Calculated properties

## interstitial C in an amorphous HfO2/amorphous SiO2 stack between TiN(001) electrodes with 1.7 extra O per nm², in the electrode's outer plane at interface 1 (with the amorphous HfO2), 8.6×10¹³ per cm²
HSE06 results
remark: one site in one model; includes a wider rearrangement of the stack; not checked against measurements
formation energy at the electrode's Fermi level (against graphite): 1.21 eV

## interstitial Cl in a stack of amorphous HfO2 between TiN(001) electrodes, 2.3 Å from the electrode's outer plane at interface 1, 8.6×10¹³ per cm²
HSE06 results
remark: one site in one model; the defect moves or rebonds away from this site; includes a wider rearrangement of the stack; not checked against measurements
defect formation energy, E_F set by the metal electrode, μ from the total energy of the Cl2 molecule: -0.55 eV

## Si on Al's site in a stack of amorphous Al2O3 between Mo(110) electrodes with 6.2 more O per nm², 9.3 Å from the electrode's outer plane at interface 2, in the amorphous Al2O3, at a site bonded to 4 O, 8.9×10¹³ per cm²
HSE06 results
remark: one site in one model; a lone defect's would differ; a hybrid's energy for a metal is a doubtful reference; not checked against measurements
formation energy at the electrode's Fermi level (against Si and fcc Al): 1.68 eV

## interstitial Cl in a stack of monoclinic HfO2(001) between Ti3AlC(001) electrodes, 1.9 Å from the electrode's outer plane at interface 1, 7.5×10¹³ per cm²
HSE06 results
remark: one site in one model; includes a false magnetism of the electrode; far spins add noise; not checked against measurements
defect formation energy, E_F set by the metal electrode, μ from the total energy of the Cl2 molecule: -1.20 eV